DFT results

Task: estimate the DFT-LDA result for hcp Al [P6_3/mmc].
Answer: C33 124.2 GPa, C44 13.66 GPa, Poisson's ratio (Voigt–Reuss–Hill average) 0.373, longitudinal acoustic velocity (polycrystalline average) 6.273 km/s, polycrystalline transverse sound velocity 2.820 km/s and Debye temperature from elastic constants 375.4 K
As measured, Al (Fm-3m) has a Poisson's ratio of 0.33 (cast), a longitudinal speed of sound of 6.26 km/s (293 K, isotropic solid), a transverse speed of sound of 3.04 km/s (298 K) and a Debye temperature of 428 K (low-temperature value).